At the DFT (r2SCAN) level, Mg-doped Ir Σ5 (310)[001] symmetric tilt grain boundary (fcc) (solute on the Ir site 2.3 Å away from the interface plane, boundary area of 0.94 nm² per solute atom) (remark: this method missed its lab check) shows an impurity segregation energy with respect to the substitutional position in bulk Ir (negative = attractive) of 0.00 eV.